| Crystal | Space group | Case | Theory | Remark | Result |
|---|---|---|---|---|---|
| HfZrCoSi₂ | I4̄m2 | - | r2SCAN | - | second-order elastic constant C13 99.36 GPa; second-order elastic constant C33 256.6 GPa; second-order elastic constant C44 32.84 GPa; maximum site-projected spin moment 1.463 μB; Poisson's ratio (Voigt–Reuss–Hill average) 0.356; longitudinal sound velocity vl (polycrystalline) 5.134 km/s |
| FeCo₄ | I4/m | (110) surface plane, film thickness 8.8 Å | EAM (force field) | - | surface energy 2.19 J/m^2 |
| InAuNiSn | C2/m | (010) surface plane, film thickness 8.3 Å | SOGGA | - | vacuum work function 4.32 eV |
| Ag₂MnCl₅ | P1 | neutral Mn on the Ag site (4-fold site), calculated in a cell of 32 atoms | HSE06 | doubtful | calculated widest gap in the density of states around EF 1.285 eV |
| ordered In₀.₇₅Ga₀.₂₅P | Pm3̄m | - | BEEF-vdW | - | E_form 0.07 eV/atom |
| Sb₅Se₈ | F4̄3m | (001) surface plane, film thickness 17.5 Å | HSEsol | doubtful: it includes the strain energy of another functional's geometry | surface energy 0.11 J/m^2 |
| Ti₂Pt₂SSe₇ | P3m1 | neutral vacant Pt site (site 2 of 2), supercell size: 36 atoms, reference: pure elements | r2SCAN+SOC | doubtful: it includes the strain energy of another functional's geometry | E_f 3.38 eV |
| CrCo₅Al₄ | P4/mmm | (110) surface plane, film thickness 6.0 Å | PBEsol | - | average distance from each atom to its closest neighbor 2.383 Å; slab thickness d between the centres of the outermost atoms 4.218 Å; shortest interatomic distance 2.258 Å |
| Cd₃Zn₂S₂Te₃ | Imm2 | - | r2SCAN | - | a-axis length 4.322 Å; lattice parameter b 4.324 Å; c-axis length 30.26 Å |
| BaSrGa₂F₁₀ | C2 | - | LDA | doubtful: it includes the strain energy of another functional's geometry | formation energy referenced to the C2/c phases of SrGaF₅ and BaGaF₅ 2.430 meV atom⁻¹ |
| Mg₂LaPd₂ | I4/mmm | (100) surface plane, film thickness 8.2 Å | PBEsol | - | surface energy 1.07 J/m^2 |
| Pb2CdTe3 | Immm | (001) surface, 6.6 Å film | HISS | - | electron affinity (EA) 4.23 eV |